- amorphous TaB2 with one Ta atom replaced by Sb, mean over sites: PBEsol on r²SCAN geometries (remark: not checked against measurements; a learned potential made the glass; only 2 sites gave a value; sites were chosen for an easy hop of the host's atom) vacancy-mechanism activation energy referenced to Ta self-diffusion, ΔE_m − E_b with E_b positive for attraction -2.18 eV